First-principles data

At the HSE06 on r²SCAN+rVV10 geometries level, wurtzite AlN with Li on 8.33% of the cation sites and P on 8.33% of the cation sites (stress-free, one quasi-random Al40Li4P4N48 cell, lowest unconstrained path found for polarization reversal in 48 formula units) shows a calculated band gap (at the transition state) of 2.74 eV.
At the r²SCAN+rVV10 level, bilayer Ga2Te3 in the α-In2Se3 structure with oppositely polarized layers (tetrahedral sides inward, AcBbA BcCaB stacking) (site order: bottom to top, uppercase = anion) (remark: not checked against measurements; a layer's own planes slip at some shifts, so it may keep its form only by symmetry) shows a calculated band gap of 0.32 eV.